Calculated properties

With PBE0-D3(BJ), we obtain for gaseous NbF an energy of the broken-symmetry triplet relative to the quintet of 66.2 kJ/mol. With ωB97M-V//PBE0-D3(BJ), we obtain for gaseous CoBr3 an energy of the broken-symmetry triplet relative to the quintet of 25.2 kJ/mol.